## gas-phase protolysis Co(acac)2 + HCOOH → Co(HCOO)(acac) + Hacac, Hacac: acetylacetone (enol), acac: acetylacetonate
PBE0-D3(BJ)//ωB97X-D3(BJ) results
remark: the same calculation in ωB97M-V missed its lab check on transition metals' reaction enthalpies
ΔH of reaction at 298 K: 36.0 kJ mol⁻¹

## W_Ga-F complex near the a-Al<sub>2</sub>O<sub>3</sub>/a-InGaZnO<sub>4</sub> interface, 2.4 Å into the amorphous InGaZnO4 from interface 1
r2SCAN meta-GGA results
remark: one site in one model; includes a wider rearrangement of the stack; not checked against measurements
detachment energy of fluorine as a free atom, with the charge state staying at +2: 5.94 eV
dissociation energy for release of a free F atom, E<sub>F</sub> = E<sub>VBM</sub> of a-InGaZnO<sub>4</sub>: 3.85 eV
dissociation energy for release of a free F atom, E<sub>F</sub> at midgap of a-InGaZnO<sub>4</sub>: 4.60 eV
dissociation energy for release of a free F atom, E<sub>F</sub> = E<sub>CBM</sub> of a-InGaZnO<sub>4</sub>: 5.36 eV

## Hf<sub>0.5</sub>Zr<sub>0.5</sub>O<sub>2</sub>:(Sc,P) in the polar Pca2₁ phase, on 3.12% and 3.12% of cation sites respectively, stress-free, one quasi-random Hf15Zr15ScPO64 cell
HSE06 hybrid DFT results
remark: not checked against measurements
calculated band gap (counting any defect levels): 5.54 eV

## phosphosilicate glass with one P to eight Si (modelled as Si32P4O74), reaction Si-O + HF → Si-F + H-O of one molecule with one Si-O bond, at one 1.62 Å bond picked as typical, with the attacked Si bonded to 4 O, and the leaving O to 2 Si at an angle of 148° to the bond
transition-state theory on r2SCAN+rVV10 results
remark: not checked against measurements; the glass is a bond-switching model; no tunnelling or back reaction
base-10 logarithm of the ZPE-inclusive rate prefactor in s⁻¹ at 900 °C: 12.6

## a vacancy of S beside a vacancy of S in the same plane in free-standing monolayer 1T-SnS2
rev-vdW-DF2 results
remark: a carrier spreads over the cell; such values missed their lab check
trap level E<sub>t</sub> − E<sub>v</sub> (+1/+2): 0.50 eV
trap depth E<sub>c</sub> − E<sub>t</sub> (+1/+2): 0.98 eV
(+2/+1) transition level referenced to vacuum: -6.45 eV

## polar Pca2₁ Hf<sub>0.5</sub>Zr<sub>0.5</sub>O<sub>2</sub> containing Sc on 6.25% of cation sites together with compensating O-site vacancies on 1.56% of O sites, (001) film at +1% biaxial strain, one quasi-random Hf15Zr15Sc2O63 cell, lowest unconstrained path found for polarization reversal in 32 formula units
DFT (PBEsol) results
remark: not checked against measurements; the path passes a structure below both polar states
switching barrier E<sub>b</sub>: 19.2 meV per formula unit

## adlayer of TaCp on N-terminated ε-TaN(10-11), 1.12 nm² cell
rev-vdW-DF2 results
remark: a forced packing, past saturation
Φ(θ = 5.4 nm⁻²): 3.69 eV
average net Bader charge on each adsorbate at 5.4 nm^-2: 0.25 e

## reaction MoH2Cp2* + H* → MoH2(Cp)* + CpH* on Mo(110) precovered with 4.6 H per nm², 1.75 nm² cell
harmonic transition-state theory on r2SCAN+rVV10//rev-vdW-DF2 results
remark: the same calculation in rev-vdW-DF2 missed its lab check on clean surfaces' barriers; the barrier may be too low, as DFT didn't follow the whole path; DFT didn't follow the whole path; may be too fast, as any rise to the separated fragments isn't counted
lg(k<sub>f</sub>/s⁻¹) at 200 °C, site-normalised, unit coverages: -1.5
lg(k<sub>f</sub>/s⁻¹) at 300 °C, site-normalised, unit coverages: 1.0
lg(k<sub>f</sub>/s⁻¹) at 400 °C, site-normalised, unit coverages: 2.8